crystal	system	method	remark	log10 of the reactive sticking coefficient at 300 °C, neglecting site blocking by the layer
reaction Ru(CH2CHCHCH2)(PhEt)* → Ru(PhEt)* + CH2CHCHCH2* on Ru(0001) precovered with 1.3 PhEt per nm²	1.59 nm² cell, PhEt: ethylbenzene	harmonic transition-state theory on rev-vdW-DF2	this method missed its lab check on clean surfaces' barriers; the barrier may be far too high, as the path may not begin at the reactant's lowest pose; DFT didn't follow the whole path; may be too fast, as any rise to the separated fragments isn't counted	0.0